{"compound": "WO2F2", "space_group": "Fmm2", "method": "HSE06+D3", "computed E_g (direct) [eV]": 5.72, "theoretical density [g/cc]": 6.56, "formation energy ΔE_cp relative to the most competing phases [meV per atom]": -22}
{"compound": "BaNbF6", "space_group": "P-1", "method": "r2SCAN, with faces that a learned potential relaxed and DFT didn't", "energy of formation of a 5 nm nanocrystal based on surface slabs optimised with an ML potential instead of DFT [eV atom⁻¹]": -3.627}
{"compound": "Ge, doped with 10^20.3 cm⁻³ Ga, grown at 550 °C", "method": "HSE (25% exact exchange in Si, 33% in Ge) defect energies with mass action", "remark": "an upper limit", "decimal logarithm of the compensation charge density in cm⁻³": 12}
{"compound": "HfO2: monoclinic HfO2 with 1 N, 1 Si and 1 H added, and 1 O removed, in charge state +2, structure 31a672", "method": "r²SCAN", "E_rel (start = 0) [eV]": -1.73}